We ran HSE06//r2SCAN+rVV10 on diamond(111), with one H on each top C atom, after replacing 9.1 H per nm² by F (A = 0.88 nm² per surface cell) (remark: r2SCAN+rVV10 missed its lab check on level shifts) and found that its valence-band maximum (VBM) of the upper half-slab on the absolute vacuum scale is -6.94 eV.

When surface-hydroxylated bixbyite Y₂O₃(111) (3.1 × 10¹⁴ bridging OH/cm²) after HCl uptake of 0.5 × 10¹⁴ cm⁻² (A = 1.94 nm² per surface cell) is calculated with HSE06//r2SCAN+rVV10, the valence-band maximum (VBM) of the upper half-slab on the absolute vacuum scale is -6.11 eV and the conduction band minimum of the slab's upper half relative to vacuum is -1.11 eV.